rhombohedral WSiC₂ (112̄0) surface (space group R3m, no. 160), 6.2 Å film
functional: GGA-PBEsol
surface energy σ: 2.20 J m⁻²

CuAlSeTe (space group Cc), (010) surface, 16.3 Å film
functional: WC
remark: doubtful: it includes the strain energy of another functional's geometry
surface energy σ: 0.47 J m⁻²

LiNbO3-type MgTiO₃ (112̄0) surface (space group R3c, no. 161), 5.1 Å film
functional: HSE06 hybrid DFT
surface energy σ: 1.28 J m⁻²

tetragonal BaMgPtGe₂ (1 0 0) surface (space group I4̄m2, no. 119), 4.4 Å film
functional: DFT-LDA
remark: doubtful: it includes the strain energy of another functional's geometry
surface energy σ: 0.84 J m⁻²

monoclinic Y₃Ru₂Ge₄ (0 1 0) surface (space group C2/m, no. 12), 8.6 Å film
functional: PET-MAD-S 1.6 (machine-learned potential)
surface energy σ: 1.58 J m⁻²

tetragonal Zr₅AgIn₄ (1 0 1) surface (space group P4/mmm, no. 123), 9.2 Å film
functional: r2SCAN meta-GGA
surface energy σ: 1.66 J m⁻²

hexagonal Ba₃Ca (112̄0) surface (space group P6̄m2, no. 187), 6.3 Å film
functional: DFT-LDA
remark: doubtful: it includes the strain energy of another functional's geometry
surface energy σ: 0.44 J m⁻²

monoclinic LaZrNbN₃ (1 0 0) surface (space group P2₁/m, no. 11), 11.2 Å film
functional: GGA-PBEsol
surface energy σ: 2.25 J m⁻²